DFT results

NaLi2AcSb2 (P-3m1) | mBEEF | calculated band gap: 0.8 eV